DFT results

formula, space group, method, elastic Debye temperature θD [K]
RbCuMgS2, Cmme, PBEsol, 200.1
C₆At₆, P2₁/c, rVV10, 143.2
Ta-Cr-Zn compound Ta₂CrZn, P4/mmm, r²SCAN, 322.5
Sc₂PSe, Pmmn, PBEsol, 468.2
HfAg, P4/nmm, vdW-DF2, 225.0
SrSnSe2, P4/mmm, MACE-MPA-0 (machine-learned potential), 223.3
Mg2AuAlTe4, I-42m, vdW-DF-cx, 162.4
Cs₂InH₅ (cesium indium hydride), P4/mmm, PBEsol, 217.2
ScHfPd₄Si₂ (scandium hafnium palladium silicide), Amm2, PBEsol, 371.9
Pd-Au compound PdAu₄, Immm, PBEsol, 167.3
PbCdMg₃SeTe₄, Cm, PBEsol, 100.1
Mg-Lu-Cu compound MgLuCu₂, Amm2, MACE-MPA-0 (machine-learned potential), 239.2
Ba₁₀N₄SeS₃, P1, HSE06, 182.4
Ca-Ag compound CaAg₂, P6/mmm, r²SCAN, 196.9
Ta3Co4Ge4, Immm, r²SCAN, 415.1
Li₂MgZnN₂ (lithium magnesium zinc nitride), R3m, PBEsol, 742.0